Relaxed structures from a DFT study of these cases:
- C on O's site with added H near the interface of amorphous SiO2 on amorphous InGaZnO4
- C on O's site near the interface of amorphous SiO2 on amorphous InGaZnO4

They can include metastable forms and reference structures, such as a clean host or a free molecule. Learned potentials proposed many of the starting structures, and made any amorphous part.

A periodic cell (CGa20HIn20O149Si35Zn20, charge +2, net moment 1 μB), relaxed in r2SCAN:
246
Lattice="11 0 0 0 11 0 0 0 26.3236" pbc="T T T"
O 6.936 4.563 -0.001
O 7.537 10.004 0.131
Si 9.201 10.123 0.059
O 4.63 10.329 0.173
O 9.718 0.564 0.415
O 6.71 1.899 0.354
O 4.673 3.775 0.504
Zn 8.797 2.174 0.594
O 2.034 6.972 0.551
Ga 6.202 0.192 0.719
O 2.204 2.592 0.723
Zn 0.495 5.528 0.654
O 1.905 10.609 0.73
In 5.406 5.794 0.879
O 9.633 6.123 1.018
O 6.586 7.506 1.136
O 9.873 9.109 1.203
Ga 0.721 9.312 1.566
C 1.932 7.748 1.789
In 8.499 7.522 1.945
Zn 3.077 3.904 1.995
In 1.928 1.139 2.225
O 9.003 3.226 2.193
O 3.173 8.063 2.297
O 1.025 4.698 2.367
H 1.438 7.044 2.474
O 6.078 10.812 2.496
O 4.378 5.338 2.665
Zn 4.721 9.351 2.652
Ga 10.623 3.564 2.932
O 5.993 2.793 3.159
O 0.748 10.28 3.163
O 3.472 10.824 3.257
O 0.405 1.969 3.367
O 3.146 2.49 3.444
Zn 7.846 2.445 3.503
O 8.148 8.537 3.712
Ga 5.619 4.464 3.801
Zn 3.865 6.918 3.811
Zn 7.392 10.274 3.918
In 5.015 1.159 4.011
O 7.042 5.628 3.961
O 5.204 8.233 4.243
O 8.541 0.805 4.277
Ga 2.168 10.087 4.329
Zn 0.828 5.534 4.404
O 10.273 4.383 4.601
In 10.583 0.587 4.732
In 10.026 8.043 4.708
O 2.532 6.163 4.923
Zn 6.87 7.402 4.968
Ga 2.57 2.258 5.213
O 6.122 10.866 5.293
O 4.783 4.539 5.447
O 1.756 0.585 5.455
In 8.351 4.905 5.486
O 7.27 3.098 5.581
O 2.743 8.963 5.583
O 10.727 9.713 5.692
O 4.255 1.873 5.917
O 8.662 6.933 5.897
O 0.281 6.834 6.046
Zn 5.027 9.297 5.994
O 1.808 3.68 6.098
In 7.909 1.214 6.427
O 10.106 1.759 6.413
Ga 3.216 4.968 6.354
Zn 10.85 3.542 6.546
Ga 1.966 7.519 6.465
Ga 5.638 3.468 6.746
O 6.241 7.926 6.952
O 9.435 4.73 7.344
O 8.272 10.392 7.321
In 2.023 10.456 7.346
O 3.127 6.433 7.434
Ga 10.033 6.578 7.498
O 6.116 1.803 7.645
O 6.594 4.883 7.642
Zn 10.127 9.708 7.573
O 4.21 10.133 7.591
Ga 4.484 0.954 7.7
O 3.943 3.885 7.899
Ga 7.568 8.798 7.911
O 1.534 8.551 8.045
O 2.713 1.291 8.165
O 9.264 8.067 8.296
Zn 5.623 6.612 8.368
Zn 10.303 1.546 8.484
O 8.461 2.19 8.497
O 0.316 10.912 8.512
Ga 2.394 3.024 8.588
O 0.537 3.224 8.72
Ga 7.938 4.014 8.658
O 0.411 6.085 8.728
In 2.273 6.986 9.383
Ga 6.762 1.486 9.477
O 4.335 7.657 9.506
O 6.872 9.149 9.593
O 4.981 0.719 9.708
Ga 10.759 4.665 9.676
In 4.779 9.616 9.828
O 6.597 3.315 9.948
Zn 4.84 4.146 9.918
O 8.931 4.922 9.943
Zn 0.877 9.71 10.111
O 3.143 3.036 10.316
O 6.248 6.101 10.414
O 3.461 5.571 10.569
O 2.816 10.135 10.762
O 7.613 0.71 10.895
O 10.265 10.425 10.895
O 1.345 8.018 11.046
In 8.338 9.669 10.983
In 3.14 1.13 11.078
Ga 7.898 5.86 11.232
O 0.521 4.986 11.324
Ga 4.757 6.75 11.331
O 9.74 2.548 11.426
Zn 2.349 4.307 11.568
O 8.924 7.327 11.664
Ga 10.559 0.954 11.918
In 7.713 2.642 11.892
O 1.263 1.654 12
O 4.77 8.542 12.026
In 0.115 6.934 12.344
O 5.66 2.513 12.355
Zn 10.531 3.874 12.625
O 7.573 4.653 12.589
In 2.695 8.949 12.761
O 7.581 9.504 12.908
O 3.576 1.11 13.134
O 4.553 5.752 13.067
O 2.176 6.897 13.366
O 9.9 0.085 13.464
O 2.444 4.208 13.488
Si 5.092 1.551 13.57
O 10.206 5.533 13.638
Zn 8.497 7.89 13.577
Ga 5.753 9.211 13.553
O 5.918 0.153 13.677
O 10.393 8.415 13.683
O 1.349 10.185 13.731
Zn 7.89 0.203 13.906
In 5.934 4.251 13.922
Si 3.108 5.667 13.907
In 1.888 2.093 14.042
O 8.197 2.127 14.051
O 10.832 2.709 14.137
Si 10.825 9.902 14.156
O 6.597 7.719 14.37
O 4.067 9.21 14.511
O 5.091 2.562 14.802
Si 9.458 2.579 15.005
Si 9.751 5.494 15.195
O 8.634 6.681 15.402
O 3.432 5.704 15.487
O 9.099 4.063 15.558
O 6.359 5.298 15.571
Si 6.978 6.743 15.625
O 10.388 10.029 15.725
O 2.064 2.069 16.018
O 0.041 5.758 16.112
Si 4.041 9.702 16.081
O 9.735 1.563 16.227
O 5.393 10.57 16.259
O 7.905 10.787 16.41
O 2.744 10.564 16.468
Si 9.516 0.018 16.657
O 4.375 3.762 17.043
Si 3.592 5.15 17.014
O 6.629 7.458 17.024
O 4.181 8.479 17.114
Si 6.516 0.194 17.214
Si 2.465 1.027 17.153
O 6.315 1.793 17.332
O 2.089 4.998 17.616
Si 0.573 5.555 17.615
Si 4.976 2.547 17.893
Si 5.247 7.529 17.874
O 3.801 1.436 17.998
O 4.464 6.128 17.973
O 1.276 0.905 18.242
O 9.909 10.759 18.191
O 0.544 7.025 18.302
O 10.586 4.555 18.43
O 6.484 10.557 18.704
Si 10.914 0.705 19.056
O 10.064 2.069 19.262
O 5.739 8.103 19.318
O 5.422 3.121 19.352
O 2.601 8.112 19.618
Si 10.376 3.58 19.699
Si 1.15 7.394 19.739
Si 5.875 9.633 19.878
O 3.203 4.096 20.343
O 4.349 9.989 20.317
O 0.259 0.042 20.483
O 0.176 8.407 20.542
O 0.731 3.483 20.567
Si 4.78 3.903 20.589
O 1.336 6.031 20.58
O 9.196 4.148 20.681
O 5.374 5.404 20.805
Si 3.35 8.844 20.859
Si 1.821 4.56 21.003
O 6.737 9.792 21.234
Si 0.629 9.743 21.351
O 4.098 7.681 21.738
O 2.204 9.598 21.726
O 5.016 3.056 21.952
Si 5.069 6.418 22.024
Si 8.89 3.973 22.251
O 7.601 3.048 22.495
O 6.511 6.972 22.482
O 1.952 4.591 22.612
Si 6.753 10.402 22.747
O 6.098 0.876 22.829
O 8.94 8.053 22.817
O 10.863 9.846 22.762
Si 6.15 2.474 22.93
O 10.213 3.419 23.005
O 8.611 5.409 23.022
O 8.333 10.609 23.105
O 4.409 5.513 23.231
Si 7.924 6.874 23.203
Si 9.448 9.489 23.396
Si 2.955 5.023 23.771
O 6.035 9.452 23.829
O 5.822 2.948 24.457
O 2.376 6.382 24.491
Si 10.596 3.416 24.575
O 2.985 3.725 24.765
O 7.696 6.94 24.832
O 0.758 2.332 24.851
O 9.658 9.413 25.006
O 3.002 0.941 25.126
O 10.96 4.899 25.209
O 2.752 9.043 25.215
O 9.16 3.184 25.334
Si 2.277 2.405 25.418
Si 2.945 7.455 25.532
In 6.281 8.421 25.53
In 8.772 5.285 25.653
O 4.518 7.175 25.833
Si 3.097 10.502 25.905
Si 5.984 3.242 26.031

A periodic cell (CGa20HIn20O149Si35Zn20, charge +2, net moment 1 μB), relaxed in r2SCAN:
246
Lattice="11 0 0 0 11 0 0 0 26.3236" pbc="T T T"
O 7.518 9.991 0.044
Si 9.188 10.14 0.006
O 6.844 4.647 0.063
O 6.657 1.964 0.349
O 9.659 0.592 0.362
O 1.48 7.602 0.406
O 4.589 3.831 0.506
Zn 0.443 5.798 0.523
Ga 6.219 0.226 0.633
Zn 8.774 2.209 0.574
O 2.263 2.372 0.65
O 1.98 10.381 0.65
In 5.293 5.857 0.908
O 9.506 6.192 1.002
O 9.842 9.122 1.156
O 6.339 7.71 1.25
Ga 0.728 9.073 1.467
In 8.364 7.65 1.792
Zn 2.999 3.808 1.883
O 1.1 4.608 1.961
In 1.968 0.961 2.155
O 9.07 3.213 2.174
O 6.254 10.843 2.416
O 4.329 5.335 2.698
H 0.869 6.5 2.719
Zn 5.175 9.242 2.717
Ga 10.756 3.59 2.765
O 0.821 10.299 2.987
C 0.842 7.533 3.083
O 3.635 10.538 3.13
O 6.05 2.762 3.18
O 0.53 2.012 3.319
O 3.226 2.332 3.34
O 2.106 8 3.285
Zn 7.914 2.428 3.474
O 8.264 8.503 3.663
Ga 5.632 4.441 3.77
Zn 3.771 6.862 3.822
In 5.038 1.066 3.921
O 7.072 5.584 3.935
Zn 7.56 10.272 3.921
O 5.212 8.056 4.206
Ga 2.257 9.826 4.16
O 8.647 0.81 4.289
O 10.362 4.424 4.421
In 10.725 0.584 4.641
In 10.206 8.014 4.599
Zn 0.916 5.356 4.827
Zn 6.968 7.347 4.944
Ga 2.612 2.172 5.119
O 2.635 6.048 5.098
O 6.134 10.728 5.163
O 1.865 0.464 5.301
In 8.496 4.873 5.362
O 4.866 4.45 5.453
O 7.418 3.077 5.58
O 10.801 9.7 5.606
O 2.866 8.969 5.671
O 4.299 1.794 5.85
O 8.821 6.901 5.759
O 1.851 3.623 6.024
Zn 5.051 9.26 5.967
O 0.413 6.861 6.111
In 8.076 1.216 6.43
O 10.248 1.68 6.41
Ga 3.344 4.854 6.44
Ga 2.152 7.47 6.535
Ga 5.803 3.422 6.699
Zn 10.944 3.434 6.703
O 6.305 7.887 6.887
In 2.088 10.409 7.244
O 9.525 4.71 7.275
O 8.314 10.351 7.263
O 3.368 6.378 7.51
Ga 10.124 6.554 7.476
Zn 10.167 9.668 7.466
Ga 4.526 0.949 7.633
O 6.198 1.748 7.589
O 6.63 4.858 7.644
O 4.313 10.118 7.607
O 3.995 3.783 7.918
Ga 7.605 8.764 7.888
O 2.742 1.247 8.099
O 1.682 8.508 8.078
Zn 5.46 6.604 8.216
O 9.311 8.031 8.232
O 0.38 10.824 8.446
Zn 10.361 1.444 8.538
O 8.552 2.181 8.469
Ga 7.995 4.008 8.634
Ga 2.464 2.943 8.65
O 0.597 3.174 8.749
O 0.502 6.027 8.717
Ga 6.795 1.463 9.443
In 2.324 6.971 9.441
O 4.39 7.665 9.555
O 6.926 9.15 9.562
O 5.013 0.742 9.691
Ga 10.817 4.641 9.696
In 4.822 9.634 9.793
O 6.672 3.284 9.924
Zn 4.932 4.172 9.947
O 8.986 4.936 9.903
Zn 0.942 9.716 10.079
O 3.216 3.019 10.354
O 6.254 6.016 10.45
O 3.497 5.566 10.596
O 2.87 10.14 10.791
O 10.312 10.47 10.837
O 7.655 0.701 10.86
In 8.39 9.668 10.963
In 3.232 1.122 11.14
O 1.363 8.034 11.056
Ga 7.931 5.848 11.213
O 0.562 4.984 11.341
Ga 4.806 6.758 11.347
O 9.781 2.555 11.406
Zn 2.393 4.295 11.587
O 8.948 7.323 11.651
Ga 10.612 0.967 11.909
In 7.74 2.623 11.864
O 1.319 1.656 12.008
O 4.805 8.54 12.055
O 5.684 2.506 12.345
In 0.149 6.943 12.358
Zn 10.521 3.895 12.624
O 7.644 4.633 12.58
In 2.728 8.957 12.773
O 7.607 9.506 12.877
O 4.592 5.758 13.093
O 3.616 1.132 13.199
O 9.933 0.086 13.436
O 2.209 6.9 13.366
O 2.481 4.215 13.506
Si 5.145 1.57 13.596
O 10.214 5.553 13.637
Zn 8.511 7.894 13.567
Ga 5.775 9.229 13.564
O 5.96 0.162 13.679
O 10.405 8.421 13.683
O 1.37 10.178 13.755
Zn 7.929 0.198 13.874
In 6.004 4.275 13.922
Si 3.142 5.675 13.922
O 8.223 2.122 14.021
In 1.904 2.119 14.053
O 10.847 2.725 14.127
Si 10.84 9.907 14.161
O 6.637 7.772 14.412
O 4.081 9.244 14.527
O 5.194 2.588 14.819
Si 9.468 2.591 14.985
Si 9.758 5.502 15.194
O 8.657 6.697 15.424
O 9.089 4.072 15.531
O 3.432 5.729 15.507
O 6.371 5.338 15.575
Si 7.003 6.776 15.656
O 10.359 10.045 15.718
O 2.085 2.099 16.024
O 0.058 5.733 16.102
Si 4.04 9.746 16.093
O 9.742 1.583 16.211
O 5.366 10.656 16.259
O 7.885 10.831 16.417
O 2.729 10.584 16.5
Si 9.498 0.045 16.652
Si 3.589 5.175 17.032
O 4.378 3.789 17.061
O 6.648 7.47 17.065
O 4.216 8.525 17.123
Si 6.501 0.24 17.226
Si 2.453 1.058 17.17
O 6.309 1.836 17.395
O 2.087 5.012 17.637
Si 0.573 5.574 17.616
Si 4.956 2.578 17.935
Si 5.254 7.557 17.896
O 3.783 1.464 18.025
O 4.455 6.163 17.987
O 1.243 0.974 18.24
O 9.887 10.816 18.189
O 0.548 7.065 18.255
O 10.561 4.618 18.454
O 6.458 10.567 18.698
Si 10.875 0.783 19.05
O 10.019 2.145 19.262
O 5.722 8.127 19.35
O 5.357 3.156 19.405
O 2.576 8.171 19.591
Si 10.305 3.656 19.727
Si 1.126 7.45 19.698
Si 5.849 9.666 19.887
O 4.325 10.024 20.329
O 3.104 4.09 20.381
O 0.209 0.121 20.478
O 0.133 8.473 20.464
O 0.631 3.566 20.636
Si 4.681 3.92 20.635
O 1.304 6.097 20.559
O 9.107 4.236 20.687
O 5.246 5.428 20.861
Si 3.297 8.896 20.853
Si 1.746 4.63 21.038
O 6.717 9.872 21.233
Si 0.568 9.794 21.305
O 2.14 9.66 21.691
O 3.995 7.72 21.752
O 4.912 3.079 22.003
Si 4.958 6.464 22.063
Si 8.788 4.042 22.257
O 7.51 3.092 22.46
O 6.41 7.019 22.476
O 1.882 4.717 22.645
O 10.775 9.853 22.697
Si 6.692 10.441 22.76
O 6.045 0.919 22.895
O 8.844 8.06 22.863
Si 6.08 2.52 22.955
O 10.115 3.48 22.992
O 8.464 5.445 23.095
O 8.264 10.625 23.161
O 4.319 5.608 23.322
Si 7.784 6.928 23.262
Si 9.391 9.501 23.389
Si 2.883 5.039 23.844
O 5.938 9.448 23.771
O 5.788 3.044 24.474
Si 10.498 3.486 24.563
O 2.934 3.663 24.724
O 2.28 6.291 24.715
O 0.656 2.402 24.858
O 7.496 7.009 24.889
O 2.82 9.072 24.926
O 2.875 0.878 24.961
O 9.698 9.428 24.978
O 10.814 4.991 25.156
Si 2.203 2.34 25.349
O 9.057 3.232 25.313
In 6.012 8.52 25.54
In 8.671 5.329 25.634
Si 2.682 7.582 25.592
Si 3.089 10.465 25.745
Si 5.919 3.308 26.053
O 4.221 7.298 26.12
O 4.663 10.366 26.319

A periodic cell (CGa20HIn20O149Si35Zn20, charge +2, net moment 1 μB), relaxed in r2SCAN:
246
Lattice="11 0 0 0 11 0 0 0 26.3236" pbc="T T T"
Si 9.166 10.13 0.009
O 4.651 10.351 0.004
O 7.498 9.97 0.051
O 6.684 1.918 0.346
Zn 0.353 5.97 0.288
O 1.49 7.572 0.326
O 9.636 0.583 0.375
O 4.624 3.743 0.497
Ga 6.196 0.186 0.649
Zn 8.776 2.208 0.625
O 2.182 2.467 0.744
O 1.955 10.346 0.72
In 5.283 5.817 0.855
O 9.486 6.179 0.927
O 6.404 7.569 1.138
O 9.801 9.11 1.157
Ga 0.672 8.96 1.565
In 8.36 7.626 1.776
Zn 3.262 3.657 1.938
O 0.944 4.715 1.927
In 1.891 0.953 2.182
O 9.002 3.244 2.234
H 1.019 5.563 2.425
O 6.216 10.874 2.436
O 4.309 5.301 2.667
Ga 10.646 3.627 2.895
C 0.855 7.589 3.05
Zn 5.115 9.386 3.084
O 0.764 10.336 3.076
O 5.987 2.797 3.18
O 3.554 10.616 3.192
O 0.47 2.062 3.312
O 2.145 8.004 3.337
O 3.174 2.336 3.429
Zn 7.846 2.463 3.543
O 8.208 8.521 3.638
Ga 5.63 4.486 3.799
In 5.008 1.107 3.945
O 7.089 5.589 3.941
Zn 3.669 6.777 3.868
Zn 7.539 10.308 3.942
Ga 2.206 9.841 4.213
O 5.135 7.922 4.262
O 8.592 0.839 4.355
Zn 0.643 5.978 4.473
O 10.399 4.482 4.562
In 10.707 0.637 4.663
In 10.052 8.143 4.695
Zn 6.901 7.348 4.958
O 5.923 10.516 5.016
O 2.462 5.967 5.088
Ga 2.652 2.16 5.238
O 1.851 0.492 5.366
O 4.836 4.512 5.463
In 8.422 4.93 5.477
O 7.374 3.103 5.579
O 2.794 8.974 5.734
O 10.758 9.783 5.661
O 8.707 6.97 5.815
O 4.372 1.815 5.905
Zn 4.951 9.143 6.064
O 0.3 7.017 6.191
O 1.95 3.49 6.329
O 10.27 1.813 6.383
Ga 3.28 4.905 6.42
In 8.148 1.329 6.508
Zn 10.963 3.615 6.505
Ga 2.041 7.502 6.616
Ga 5.728 3.436 6.741
O 6.272 7.868 6.96
O 8.261 10.377 7.169
O 9.537 4.778 7.312
In 2.082 10.442 7.298
O 3.192 6.369 7.529
Zn 10.121 9.761 7.53
O 6.24 1.741 7.623
O 6.702 4.868 7.614
Ga 10.095 6.614 7.584
Ga 4.578 0.917 7.704
O 4.305 10.099 7.661
O 4.099 3.829 7.924
Ga 7.57 8.823 7.879
O 2.793 1.245 8.145
O 1.653 8.573 8.192
O 9.274 8.113 8.284
Zn 5.69 6.579 8.411
O 0.36 10.911 8.447
Zn 10.458 1.597 8.498
O 8.592 2.215 8.499
Ga 2.454 2.992 8.491
Ga 8.008 4.018 8.668
O 0.606 3.233 8.76
O 0.464 6.105 8.8
Ga 6.81 1.462 9.486
In 2.351 6.954 9.479
O 4.406 7.635 9.552
O 6.92 9.201 9.566
O 5.037 0.734 9.716
Ga 10.832 4.653 9.717
In 4.816 9.61 9.841
O 6.666 3.3 9.929
Zn 4.878 4.085 9.919
O 8.999 4.94 9.934
Zn 0.946 9.659 10.041
O 3.157 3.017 10.265
O 6.326 6.104 10.418
O 3.548 5.529 10.608
O 2.866 10.128 10.771
O 10.338 10.402 10.847
O 7.701 0.705 10.882
In 8.408 9.637 10.97
In 3.168 1.127 11.056
O 1.403 8.014 11.1
Ga 7.967 5.862 11.241
O 9.796 2.553 11.412
O 0.587 4.98 11.361
Ga 4.832 6.731 11.357
Zn 2.406 4.256 11.568
O 8.979 7.338 11.666
Ga 10.6 0.936 11.874
In 7.767 2.642 11.883
O 1.297 1.649 11.993
O 4.812 8.528 12.043
O 5.709 2.511 12.335
In 0.171 6.925 12.384
Zn 10.588 3.86 12.639
O 7.621 4.65 12.585
In 2.724 8.948 12.767
O 7.611 9.491 12.882
O 3.617 1.121 13.114
O 4.605 5.746 13.093
O 9.931 0.075 13.421
O 2.218 6.88 13.387
O 2.495 4.184 13.488
Si 5.133 1.553 13.552
O 10.215 5.527 13.636
Zn 8.532 7.898 13.59
Ga 5.778 9.214 13.559
O 5.952 0.148 13.656
O 10.43 8.414 13.697
O 1.379 10.197 13.748
Zn 7.924 0.196 13.855
In 5.989 4.246 13.929
Si 3.149 5.646 13.915
In 1.915 2.061 14.036
O 8.228 2.117 14.027
O 10.863 2.704 14.153
Si 10.851 9.911 14.152
O 6.634 7.75 14.403
O 4.078 9.218 14.51
O 5.148 2.555 14.791
Si 9.475 2.576 14.996
Si 9.76 5.484 15.193
O 8.658 6.683 15.413
O 9.093 4.058 15.54
O 3.447 5.679 15.498
O 6.381 5.308 15.574
Si 7.002 6.752 15.645
O 10.376 10.047 15.71
O 2.093 2.05 16.008
O 0.056 5.723 16.104
Si 4.039 9.702 16.082
O 9.726 1.568 16.226
O 5.372 10.602 16.243
O 7.889 10.791 16.403
O 2.729 10.537 16.494
Si 9.498 0.024 16.648
Si 3.592 5.13 17.024
O 4.38 3.743 17.058
O 6.647 7.441 17.056
O 4.208 8.474 17.103
Si 6.502 0.194 17.21
Si 2.455 1.012 17.159
O 6.308 1.79 17.37
O 2.086 4.975 17.622
Si 0.573 5.539 17.614
Si 4.959 2.528 17.924
Si 5.25 7.514 17.883
O 3.785 1.415 18.015
O 4.458 6.118 17.978
O 1.243 0.931 18.228
O 9.885 10.772 18.183
O 0.546 7.019 18.275
O 10.566 4.569 18.442
O 6.456 10.524 18.682
Si 10.879 0.732 19.043
O 10.023 2.094 19.254
O 5.713 8.084 19.337
O 5.37 3.097 19.395
O 2.577 8.136 19.593
Si 10.302 3.606 19.712
Si 1.134 7.403 19.714
Si 5.852 9.621 19.873
O 3.09 4.009 20.318
O 4.332 9.986 20.328
O 0.216 0.067 20.467
O 0.142 8.416 20.494
O 0.615 3.524 20.638
Si 4.664 3.862 20.609
O 1.332 6.047 20.569
O 9.093 4.178 20.661
O 5.207 5.377 20.834
Si 3.302 8.861 20.854
Si 1.758 4.565 21.016
O 6.733 9.814 21.21
Si 0.576 9.753 21.314
O 2.15 9.627 21.694
O 3.993 7.679 21.752
O 4.878 3.033 21.987
Si 4.965 6.422 22.036
Si 8.768 3.992 22.23
O 7.475 3.066 22.441
O 6.432 6.982 22.382
O 1.939 4.615 22.619
O 10.786 9.833 22.707
Si 6.697 10.394 22.733
O 6.031 0.865 22.835
O 8.859 8.04 22.834
Si 6.054 2.462 22.923
O 10.073 3.398 22.984
O 8.471 5.413 23.043
O 8.266 10.604 23.132
Si 7.79 6.903 23.197
O 4.355 5.569 23.316
Si 9.391 9.481 23.382
Si 2.897 5.035 23.821
O 5.957 9.399 23.751
O 5.761 2.948 24.454
Si 10.478 3.467 24.546
O 2.267 6.346 24.577
O 2.912 3.721 24.801
O 7.48 6.974 24.813
O 0.656 2.421 24.89
O 2.813 9.11 24.931
O 10.78 5.008 25.04
O 9.67 9.418 24.976
O 2.863 0.924 25.096
Si 2.186 2.393 25.427
O 9.071 3.222 25.353
Si 2.689 7.589 25.52
In 6.018 8.486 25.53
In 8.625 5.317 25.569
Si 3.065 10.466 25.815
Si 5.946 3.237 26.02
O 4.218 7.254 26.047
O 6.828 4.6 26.319

A periodic cell (CGa20HIn20O149Si35Zn20, charge +2, net moment 1 μB), relaxed in r2SCAN:
246
Lattice="11 0 0 0 11 0 0 0 26.3236" pbc="T T T"
O 6.797 4.624 0.023
O 4.641 10.337 0.002
Si 9.038 9.979 0.15
O 6.653 1.949 0.401
O 1.6 7.439 0.36
Zn 8.757 2.033 0.489
O 4.574 3.774 0.554
Ga 6.169 0.204 0.67
O 9.438 0.376 0.82
O 2.192 2.486 0.794
In 5.197 5.845 0.826
Zn 0.279 5.947 0.79
O 2.043 10.339 0.78
O 9.415 8.745 1.095
O 9.258 5.805 1.256
O 6.225 7.645 1.252
Ga 1.371 8.717 1.803
H 8.889 4.298 1.87
Zn 3.007 3.88 2.029
In 8.174 7.41 2.013
In 1.975 0.961 2.228
O 9.085 3.352 2.171
O 1.069 4.768 2.255
O 6.152 10.782 2.445
O 4.327 5.396 2.69
Zn 4.899 9.235 2.668
O 3.014 8.441 2.773
Ga 10.824 3.578 2.949
C 0.187 7.51 2.904
O 6.045 2.855 3.148
O 0.387 1.909 3.222
O 0.911 10.209 3.155
O 3.64 10.914 3.276
O 3.123 2.527 3.481
Zn 7.872 2.47 3.532
Ga 5.628 4.542 3.757
Zn 3.778 6.966 3.829
O 8.107 8.509 3.782
Zn 7.534 10.32 3.81
O 7.124 5.645 3.871
In 5.111 1.186 4.003
Zn 0.801 5.888 4.092
Ga 2.432 9.817 4.141
O 8.646 0.863 4.207
O 5.227 8.189 4.367
O 10.418 4.445 4.567
In 10.724 0.548 4.67
In 10.013 8.093 4.703
O 2.499 6.108 4.961
Zn 6.901 7.394 5.041
Ga 2.646 2.196 5.234
O 6.286 10.904 5.269
O 1.825 0.552 5.416
O 4.864 4.59 5.442
In 8.45 4.905 5.43
O 7.356 3.119 5.563
O 2.716 8.984 5.705
O 10.506 9.778 5.719
O 4.355 1.882 5.931
O 8.691 6.905 5.893
Zn 5.154 9.338 6.008
O 0.271 6.946 6.096
O 10.153 1.795 6.338
O 1.939 3.549 6.325
Ga 3.258 4.974 6.315
In 7.976 1.182 6.364
Zn 10.92 3.586 6.452
Ga 1.964 7.506 6.53
Ga 5.703 3.478 6.727
O 6.308 7.94 7.018
O 9.497 4.734 7.327
In 2.092 10.464 7.265
O 3.118 6.391 7.462
Ga 10.058 6.604 7.501
O 6.216 1.823 7.638
Zn 10.101 9.785 7.614
O 4.321 10.149 7.581
O 8.224 10.517 7.581
Ga 4.584 0.969 7.711
O 6.65 4.877 7.671
O 4.074 3.888 7.893
Ga 7.595 8.831 7.986
O 2.81 1.26 8.236
O 1.615 8.594 8.154
O 9.289 8.098 8.31
Zn 10.391 1.596 8.378
Ga 2.43 3.044 8.421
Zn 5.692 6.602 8.382
O 0.388 10.956 8.443
O 8.546 2.212 8.526
Ga 8.012 4.015 8.632
O 0.582 3.226 8.732
O 0.421 6.119 8.764
Ga 6.9 1.45 9.445
In 2.312 6.959 9.405
O 4.378 7.646 9.507
O 5.093 0.712 9.712
Ga 10.809 4.656 9.665
O 6.89 9.085 9.682
Zn 4.873 4.124 9.817
In 4.81 9.614 9.79
O 8.974 4.929 9.938
O 6.643 3.275 9.995
Zn 0.925 9.635 9.968
O 3.153 3.056 10.229
O 6.288 6.094 10.416
O 3.507 5.562 10.57
O 2.858 10.11 10.724
O 10.303 10.362 10.799
In 3.087 1.123 10.868
O 7.676 0.723 10.968
In 8.386 9.618 11.003
O 1.393 8.021 11.08
Ga 7.953 5.901 11.187
O 0.567 4.989 11.321
Ga 4.783 6.757 11.298
O 9.812 2.579 11.4
Zn 2.398 4.275 11.529
O 8.963 7.354 11.676
Ga 10.551 0.92 11.772
In 7.802 2.706 11.839
O 1.261 1.596 11.912
O 4.774 8.517 12.046
In 0.156 6.921 12.342
O 5.725 2.625 12.503
Zn 10.642 3.864 12.632
O 7.648 4.701 12.567
In 2.688 8.956 12.725
O 7.579 9.468 12.928
O 3.597 1.119 12.975
O 4.554 5.749 13.065
O 9.917 0.084 13.359
O 2.182 6.88 13.383
Si 5.068 1.479 13.502
O 2.448 4.164 13.453
O 10.248 5.528 13.643
Zn 8.539 7.887 13.609
Ga 5.746 9.16 13.564
O 5.915 0.136 13.656
O 10.441 8.431 13.665
O 1.373 10.252 13.749
Zn 7.913 0.216 13.764
In 6.015 4.404 13.849
In 1.834 1.926 13.942
Si 3.093 5.624 13.891
O 8.2 2.125 13.993
Si 10.833 9.934 14.117
O 10.849 2.689 14.151
O 6.595 7.698 14.416
O 4.042 9.217 14.503
O 5.106 2.616 14.682
Si 9.444 2.572 14.97
Si 9.77 5.475 15.188
O 8.657 6.676 15.395
O 9.072 4.057 15.508
O 3.428 5.645 15.473
O 6.392 5.27 15.592
Si 7.005 6.727 15.663
O 10.336 10.068 15.667
O 2.265 1.96 15.88
O 0.033 5.694 16.144
Si 4.013 9.661 16.088
O 9.671 1.57 16.208
O 5.327 10.596 16.229
O 7.854 10.768 16.412
Si 9.46 0.022 16.632
O 2.704 10.465 16.564
O 4.375 3.701 16.994
Si 3.577 5.096 16.998
Si 2.457 0.985 17.132
O 6.662 7.39 17.084
O 4.225 8.417 17.076
Si 6.466 0.172 17.202
O 6.259 1.774 17.321
O 2.079 4.926 17.612
Si 0.563 5.495 17.649
Si 4.935 2.518 17.928
Si 5.25 7.471 17.893
O 3.752 1.414 18.033
O 4.458 6.069 17.958
O 1.176 1.019 18.116
O 9.875 10.766 18.157
O 0.546 6.971 18.315
O 10.568 4.518 18.484
O 6.399 10.519 18.674
Si 10.875 0.723 19.015
O 9.994 2.057 19.307
O 5.699 8.07 19.336
O 5.38 3.121 19.366
O 2.57 8.075 19.637
Si 10.313 3.564 19.769
Si 1.123 7.35 19.764
Si 5.822 9.612 19.879
O 3.132 4.011 20.323
O 4.299 9.957 20.329
O 0.303 0.007 20.386
O 0.133 8.367 20.541
O 0.661 3.442 20.638
Si 4.71 3.884 20.611
O 1.309 5.983 20.603
O 9.146 4.164 20.755
O 5.25 5.4 20.825
Si 3.295 8.822 20.888
Si 1.781 4.507 21.031
O 6.717 9.84 21.195
Si 0.573 9.727 21.323
O 2.139 9.577 21.731
O 4.024 7.665 21.778
O 4.97 3.059 21.976
Si 5.001 6.412 22.062
Si 8.824 4.034 22.334
O 6.465 6.968 22.433
O 7.546 3.085 22.573
O 1.967 4.525 22.626
O 10.759 9.897 22.689
Si 6.684 10.406 22.731
O 6.032 0.887 22.851
Si 6.093 2.482 22.976
O 8.874 8.097 22.961
O 10.158 3.533 23.104
O 8.507 5.464 23.125
O 8.248 10.643 23.118
O 4.375 5.523 23.303
Si 7.808 6.948 23.281
Si 9.397 9.572 23.453
O 5.934 9.383 23.706
Si 2.904 5.025 23.815
O 2.245 6.38 24.444
O 5.736 2.948 24.501
Si 10.519 3.546 24.684
O 2.91 3.747 24.841
O 7.478 7.001 24.896
O 2.761 9.113 24.943
O 0.658 2.45 24.982
O 9.71 9.643 25.03
O 2.853 0.938 25.129
O 10.781 5.046 25.324
O 9.077 3.221 25.408
Si 2.202 2.416 25.488
Si 2.681 7.555 25.454
In 5.984 8.524 25.531
In 8.619 5.35 25.634
Si 3.059 10.466 25.819
O 4.24 7.224 25.887
Si 5.891 3.267 26.075
O 7.372 10.035 26.225
